DFT results

According to r2SCAN+D3(BJ), PdGeSe₄ [P2/m] has a cell volume per atom of 22.4 Å^3/atom.
According to r2SCAN+rVV10, Re₄Cr₃ [I4/mmm] has a DOS within ~0.2 eV of EF of 0.948 states/eV per atom.
According to r²SCAN, Au2ZnGa3 [Pn-3m] has a lattice parameter a of 6.059 angstrom, a ρ of 9.979 g cm⁻³ and a mean nearest-neighbor separation of 2.624 angstrom.
According to PBEsol, GaHgIr₂ [P4₂/mmc] has a ΔHf of 0.12 eV atom⁻¹.
At the HISS level, Eu₂H₃Cl [P-3m1] ((0001) in-plane biaxial strain of +0.8%) shows a magnetic moment per atom of 2.33 μB/atom.
At the r²SCAN level, Ge₃PbC₄ [Pm] shows a ΔHf of 0.91 eV atom⁻¹.
According to r²SCAN, InYN₂ [C2/m] has a mean distance between the indium site and the 6 closest atoms of 2.383 angstrom.
At the PBEsol level, Ru5CoAl6 [Cmmm] shows a DOS within ~0.4 eV of EF of 0.727 states/eV per atom.